Crystal, Symmetry, Functional, Remark, Bulk modulus [GPa]
MoNiAl, P-6m2, HSE, doubtful, 164
Sc2MoAl3, R-3m, GGA-PBEsol, -, 111
Ge4Te7Se, P3m1, r²SCAN, -, 48
rhombohedral CsTlI₂, R3m, GGA-PBEsol, -, 13
LiRuF6, P312, SevenNet-0 (machine-learned potential), -, 24
orthorhombic ZrSn₂C₃, Imm2, GGA-PBEsol, -, 136
Ta2Ti3C2N3, P-6m2, GGA-PBEsol, -, 282
monoclinic Ag₂ZnSnSe₃S, Cm, GGA-PBEsol, -, 58
hexagonal ZrAg₅, P6̄2m, PET-OMAD-S (machine-learned potential), -, 120
Ag2ScBSe4, I-4, MACE-MPA-0 (machine-learned potential), -, 53
rhombohedral CaYB₂O₆, R3̄, GGA-PBEsol, -, 100
orthorhombic Ta₃TiV₂Cu₂, Pmm2, SevenNet-0 (machine-learned potential), -, 175
monoclinic InAl₂GaN₂Sb₂, Pm, HSE, -, 87
MgCu2SnTe4, P-42m, PET-OMat-S (machine-learned potential), -, 42
cubic K₂GeH₆, Fm3̄m, LDA, -, 25
cubic CaHe₂HfF₆, Fm3̄m, GGA-PBEsol, -, 60